Simulation summary

FeHfTe (F-43m) / r2SCAN meta-GGA / shear modulus 87 GPa / Young's modulus 219 GPa
Ca2NiSi3 (Fmmm) / r2SCAN meta-GGA / shear modulus 52 GPa / Young's modulus 127 GPa